DFT results

Compound & Space group & Theory & Result \\
\hline
Ti5VSe10 & P-1 & r2SCAN & electronic density of states at the Fermi level N(E_F) 0.32 per eV per atom \\
CMnO₇S & P2₁/m, No. 11 & r2SCAN+U+rVV10 & mean Mn Bader volume 7.1 Å³; mean C Bader volume 3.5 Å³; mean S Bader volume 3.3 Å³; mean O Bader volume 14.9 Å³ \\